Calculated properties

| formula | space group | functional | remark | result |
|---|---|---|---|---|
| tetragonal SrAc2S2H4 | I4/mmm | SevenNet-0 (machine-learned potential) | - | shear modulus (Hill average) 34.02 GPa; Young's modulus (Hill average) 86.67 GPa; elastic constant C11 120.8 GPa; elastic constant C12 48.59 GPa; elastic constant C13 43.99 GPa; elastic constant C33 76.35 GPa |
| cubic CsRbZnS | F-43m | PET-OMat-S (machine-learned potential) | - | shear modulus (Hill average) 6.21 GPa; Young's modulus (Hill average) 16.25 GPa; Poisson's ratio (Hill average) 0.308; longitudinal speed of sound in a polycrystal 2.482 km/s; transverse speed of sound in a polycrystal 1.306 km/s; elastic Debye temperature 131.7 K |
| GaAsSe4 | P-42c | PET-OMat-S+D3(BJ) (machine-learned potential) | - | shear modulus (Hill average) 6.47 GPa; Young's modulus (Hill average) 17.38 GPa; elastic constant C11 50.45 GPa; elastic constant C12 0.25 GPa; elastic constant C13 10.44 GPa; elastic constant C33 25.46 GPa |
| hexagonal ScInS2 | P63/mmc | MACE-MPA-0 (machine-learned potential) | - | shear modulus (Hill average) 23.07 GPa; Young's modulus (Hill average) 57.42 GPa; elastic constant C11 71.88 GPa; elastic constant C12 22.02 GPa; elastic constant C13 17.98 GPa; elastic constant C33 77.71 GPa |
| YAg4Zn2 | I4/mmm | PET-OMat-S (machine-learned potential) | - | shear modulus (Hill average) 17.17 GPa; Young's modulus (Hill average) 48.25 GPa; elastic constant C11 106.2 GPa; elastic constant C12 89.74 GPa; elastic constant C13 53.07 GPa; elastic constant C33 154.7 GPa |
| ScNbV4 | F-43m | PET-OMAD-S (machine-learned potential) | doubtful: the cell is unstable against strain in DFT | shear modulus (Hill average) 4.48 GPa; Young's modulus (Hill average) 13.29 GPa; elastic constant C11 137.7 GPa; elastic constant C12 130.8 GPa; elastic constant C44 5.32 GPa; Poisson's ratio (Hill average) 0.483 |
| Al4NP2As | P-4m2 | PET-MAD-S 1.6 (machine-learned potential) | - | shear modulus (Hill average) 59.16 GPa; Young's modulus (Hill average) 146.8 GPa; elastic constant C11 177.8 GPa; elastic constant C12 39.51 GPa; elastic constant C13 67.98 GPa; elastic constant C33 143.5 GPa |
| hexagonal IrRuGe | P-62m | SevenNet-l3i5 (machine-learned potential) | doubtful: the cell is unstable against strain in DFT | shear modulus (Hill average) 44.07 GPa; Young's modulus (Hill average) 124.3 GPa; elastic constant C11 287.4 GPa; elastic constant C12 214.3 GPa; elastic constant C13 204.1 GPa; elastic constant C33 261.6 GPa |